First-principles data

Ba$_{2}$CaTe$_{3}$ (Fddd, #70) / r2SCAN+rVV10 / energy spacing of the two uppermost valence bands: 0.00 eV